Q: What does the RPA on formation and cohesion (on r2SCAN's orbitals) give for BeAs2O6 in C2?
A: The formation energy E_f at the RPA level is -1.75 eV per atom and the cohesive energy E_coh from ACFDT-RPA is 4.37 eV per atom.

Task: estimate the the RPA on formation and cohesion (on r2SCAN's orbitals) result for LiBe3AlC2H2 in P6_3mc.
Answer: formation energy E_f at the RPA level -0.29 eV per atom and cohesive energy E_coh from ACFDT-RPA 3.97 eV per atom

Q: What does the RPA on formation and cohesion (on r2SCAN's orbitals) give for BaNiC2 in P4/mmm?
A: The formation energy E_f at the RPA level is -0.09 eV per atom and the cohesive energy E_coh from ACFDT-RPA is 5.15 eV per atom.

Task: estimate the the RPA on formation and cohesion (on r2SCAN's orbitals) result for MgSiF6 in R-3.
Answer: formation energy E_f at the RPA level -3.57 eV per atom and cohesive energy E_coh from ACFDT-RPA 4.84 eV per atom